- Ge₅Si₈C in R3m, -3% equibiaxial strain in (0001): r²SCAN density of electronic states g(E) within roughly 0.4 eV on either side of the Fermi level 0.081 states/eV per atom, strain energy per atom 25.09 meV atom⁻¹, avg. in-plane stress (+ = tension) -7.024 GPa
- In₃AsSb₂ in P-3m1, P-3m1-ordered, unlike-pair fraction 17%: HSE density of electronic states g(E) within roughly 0.4 eV on either side of the Fermi level 0.428 states/eV per atom
- Au₂SnTe₃ in Cmc2₁: r²SCAN density of electronic states g(E) within roughly 0.4 eV on either side of the Fermi level 0.288 states/eV per atom
- Fe₃Ru₄Si in I4/mmm: GGA-PBEsol density of electronic states g(E) within roughly 0.4 eV on either side of the Fermi level 0.856 states/eV per atom, maximum atom-resolved spin moment 2.662 Bohr magnetons
- SrPt2Zn3 in Cmcm: GGA-PBEsol density of electronic states g(E) within roughly 0.4 eV on either side of the Fermi level 0.391 states/eV per atom, ΔE relative to P6/mmm -2.34 meV atom⁻¹
- Sb₂CrO₂S₃ in I4/mmm, (001)-layered antiferromagnetic order: GGA-PBEsol density of electronic states g(E) within roughly 0.4 eV on either side of the Fermi level 0.474 states/eV per atom, maximum atom-resolved spin moment 2.640 Bohr magnetons, energy difference ΔE relative to the ferromagnetically initialised solution -3.75 meV per Cr atom
- Y₂PtAuGa₄Al₈ in I4/mmm: r²SCAN (remark: doubtful) density of electronic states g(E) within roughly 0.4 eV on either side of the Fermi level 0.178 states/eV per atom
- Pt₄Cd₂InGa in P4/mmm: BEEF-vdW density of electronic states g(E) within roughly 0.4 eV on either side of the Fermi level 0.361 states/eV per atom